DFT results

Compound, Space group, Case, Theory, Remark, Result
wurtzite GaN, -, "V_N-Fe_Ga complex, charge +2, spin 2, about Cs symmetry, nucleus: Ga with 4 N at 1.93 to 1.96 Å, 3.21 Å from the atom with the most spin, mean of 2 alike", DD-PBE0 on HSE06 geometries, -, nuclear quadrupole coupling constant (NQCC) of gallium-69 7.68 MHz; ∫(ρ↑ − ρ↓) dV over the atom's Voronoi cell 0.012 electrons
β-Ga2O3, -, "V_Ga defect, charge -1, spin 1, on the Ga site with 4 O at a mean 1.84 Å, about C2h symmetry, nucleus: Ga with 4 O at 1.82 to 1.86 Å, 4.28 Å from the atom with the most spin, mean of 2 alike", HSE, -, nuclear quadrupole coupling constant (NQCC) of gallium-69 15.8 MHz; asymmetry parameter of the electric-field-gradient (EFG) tensor 0.79; ∫(ρ↑ − ρ↓) dV over the atom's Voronoi cell 0.000 electrons
InGaZnO4, P2/m, "N on O's site next to N on O's site, Ga and Zn ordered in rows, charge +3, spin 1/2, on the O site with 2 Ga and 2 Zn at a mean 1.99 Å and the O site with 1 Ga and 3 In at a mean 2.15 Å, about Cs symmetry, nucleus: Ga with 3 O at 1.80 to 1.83 Å and 1 N at 1.98 Å, 2.47 Å from the atom with the most spin", DD-PBE0 on HSE06 geometries, "the sign means little, as η is near 1", nuclear quadrupole coupling constant (NQCC) of gallium-69 42.6 MHz